DFT results

HSE06 predicts that trigonal NaLiReCl6 [P-31c] has a calculated energy band gap of 3.0 eV. r2SCAN predicts that FeCoNi2 [I4/mmm] has a calculated energy band gap of 0.0 eV. HSE06 predicts that orthorhombic CaAu4Ge [Pmma] has a calculated energy band gap of 0.0 eV. HSE06 predicts that monoclinic Sr2GeS4 [P2_1/m] has a calculated energy band gap of 3.4 eV. HSE06 predicts that orthorhombic Cd3(BO3)(PO4) [Pna2_1] has a calculated energy band gap of 3.9 eV. HSE06 gives triclinic Re4O9Cl8 [P-1] a calculated energy band gap of 1.6 eV. HSE06 gives cubic SrCr3Ti4O12 [Im-3] a calculated energy band gap of 1.7 eV. HSE06 gives Ge2B2O5 [P1] a calculated energy band gap of 4.4 eV.